First-principles data

- amorphous InGaZnO4 with a low mass density of 4.75 g cm⁻³, O atom (bonded to 2 In, 1 Ga and 1 Zn at 1.81 to 2.41 Å), defect-free, quenched sample 8: LAK on r²SCAN geometries (remark: such values missed their lab check; a learned potential made the glass) ¹⁷O QCC (C_Q) -3.09 MHz
- B-Nb2O5 [C2/c], Ge on Nb's site: r²SCAN with HSE06 band edges (remark: this method missed its lab check on levels) zero-phonon energy for electron capture at a centre of charge 0 2.91 eV, E_rel (e⁻ capture at q = 0) 0.62 eV, average phonon energy for electron capture in charge state 0 62 meV, lower bound on the Huang–Rhys factor S for electron capture in charge state 0 10.1, classical nonradiative multiphonon (NMP) barrier for electron capture in charge state 0 2.10 eV, PL band width W(300 K) for electron capture by the 0 state 0.51 eV
- amorphous SiO2 with 4.1×10¹⁴ OH/cm², MoO2Cl2 adsorbed on a full inhibitor layer of HCOOH (bound by HCOOH + OH* → CHO2* + H2O; 4.1 per nm²), 1.45 nm² cell: ωB97M-V//r²SCAN+rVV10 (remark: not checked against measurements; one patch of a glass that a learned potential made; the slab has a lower form) molecular adsorption energy (negative if bound) -1.00 eV
- clean NiSi(010) slab (Miller indices referred to the Pnma cell with b shortest), surface Ni atom (bonded to 4 Si, and to N of the adsorbate; 0.3 Å above the adsorbate-free surface's top heavy atom) beside intact adsorbed N2, coverage 0.89 per nm²: PBEsol ΔSCF on r²SCAN+rVV10 geometries (remark: its lab check passed, but had no case like this; the thin slab distorts; the surface is metastable, as it has a lower form) Ni 2p3/2 core-level shift with respect to the substrate line -0.46 eV
- alpha-AlF3, Cu incorporated on the Al sublattice: HSE06 hybrid DFT (remark: this method missed its lab check on levels) PL band width W(300 K) for electron capture by the 0 state 0.94 eV
- silicon-rich amorphous SiN:H network in which H makes up 13% of the atoms (Si52N56H16 cell), reaction Si-Si + H2O → Si-OH + H-Si of one molecule with one Si-Si bond, at one 2.6 Å bond picked for a low transition state, with the attacked Si bonded to 2 N and 2 Si, and the leaving Si to 1 N and 3 Si at angles of 109°, 112° and 126° to the bond: r²SCAN on r²SCAN+rVV10 geometries (remark: barely checked against measurements; the glass is a bond-switching model; probably about 0.2 eV too low, to judge by coupled cluster on molecules) transition-state energy relative to the gas-phase molecule and pristine glass 0.33 eV, barrier height from the molecule's lowest-energy configuration adjacent to the bond 0.85 eV
- water-solvated Si(OSiH3)(SiH3)2-H, before any attack on the bond shown by the dash: ωB97M-V/SMD//B3LYP-D4 Si-H Wiberg bond order (bond to the leaving group) 0.92, net atomic charge of the silicon centre from intrinsic atomic orbitals 0.69 e, IAO charge on the leaving H -0.14 e, HOMO energy -9.360 eV, orbital energy of the possibly diffuse LUMO 0.817 eV
- non-crystalline In–Ga–Zn oxide with [In]:[Ga]:[Zn] = 4:1:1, Ga atom (bonded to 4 O at 1.83 to 1.92 Å), defect-free, quenched sample 4: LAK on r²SCAN geometries (remark: such values missed their lab check; a learned potential made the glass) ⁷¹Ga quadrupolar coupling constant C_Q 27.4 MHz
- amorphous HfO2 with 6.7×10¹⁴ OH/cm², (1-ethyl-1,4-cyclohexadiene)(ethylbenzene)ruthenium adsorbed, 1.19 nm² cell: optB88-vdW//r²SCAN+rVV10 (remark: not checked against measurements; crowded by its periodic images; one patch of a glass that a learned potential made) molecular adsorption energy (negative if bound) -1.55 eV
- clean (110) surface of tungsten, reaction [S]* + HfCl4 → Cl* + [S]HfCl3* at a full inhibitor layer of 1,2-ethanedithiol (bound by ethanedithiol → C2H4* + 2 S* + H2; 2.0 per nm²), 1.48 nm² cell: rev-vdW-DF2//r²SCAN+rVV10 (remark: not checked against measurements) adsorbed-product state energy with respect to the isolated reactants -0.88 eV, overall reaction energy, separated reactants to separated products 3.20 eV
- Ta_Mo–H_ad complex in free-standing monolayer 2H-MoS2: r²SCAN+rVV10 (remark: the same atoms are lower as another defect; such values missed their lab check) ε(0/−1) − E_v 1.96 eV, E_c − ε(0/−1) -0.20 eV, absolute (0/-1) transition level (vacuum level = 0) -4.20 eV
- cleavage of the Al–CH3CH(CH2)CH3 bond in adsorbed Al(CH3CH(CH2)CH3)Cl2, yielding AlCl2* + CH3CH(CH2)CH3*, on Al/Co-terminated CoAl(110): r²SCAN+rVV10//rev-vdW-DF2 (remark: the same calculation in rev-vdW-DF2 missed its lab check; no saddle, as the path falls straight to the products; the slab's lower magnetic state isn't used) top of the proposed energy profile, referenced to the adsorbed reactant 0.02 eV, E_max(proposed path) − E(gas-phase reactant) -2.16 eV